First-principles data

formula  space group  case  method  volume [Å3/atom]
MgCdPd3Si  R3m  uniaxially strained by +0.8% along [1-100]  vdW-DF3-opt2  16
GaAl2As3  P3m1  (10-10) plane strained biaxially by +1%  PET-MAD-S 1.6 (machine-learned potential)  23